YbNi$_{2}$Si$_{2}$ (space group I4/mmm); r²SCAN; lowest plasmon: 17.26 eV
Hf5NiSn3 (space group P63/mcm); r²SCAN; lowest plasmon: 16.11 eV; width of hyperbolic range: 0.00 eV
PtAu$_{5}$ (space group C2/m); r²SCAN; lowest plasmon: 23.61 eV; width of hyperbolic range: 0.00 eV
Hf$_{6}$SnBi (space group Pm$\bar{3}$); r²SCAN; lowest plasmon: 16.38 eV
HfMoAl (space group Amm2); r²SCAN; lowest plasmon: 18.89 eV
Co4Ga3Ge (space group P4/mmm); r²SCAN; lowest plasmon: 19.89 eV; width of hyperbolic range: 0.00 eV
TiNiP (space group Pnma); r²SCAN; lowest plasmon: 20.90 eV; width of hyperbolic range: 0.00 eV
Mo$_{6}$Ni$_{6}$C (space group Fd$\bar{3}$m); r²SCAN; lowest plasmon: 10.21 eV
Mg$_{3}$Rh$_{4}$Al (space group P4/mmm); r²SCAN; lowest plasmon: 16.03 eV
Hf2Ge (space group I4/mcm); r²SCAN; lowest plasmon: 17.31 eV; width of hyperbolic range: 0.00 eV
Ta8Nb (space group I4/mmm); r²SCAN; lowest plasmon: 20.20 eV
Ti$_{6}$ON$_{2}$ (space group P$\bar{3}$1m); r²SCAN; lowest plasmon: 10.39 eV; width of hyperbolic range: 0.00 eV